Simulation summary

With DD-PBE0, we obtain for O vacancy in low-density a-InGaZnO4 (density 5.24 g/cm³) (168-atom sample no. 7) (remark: a learned potential made the glass; not checked against measurements) a transition level below conduction band (+2/0, between each charge's most stable site) of 0.62 eV.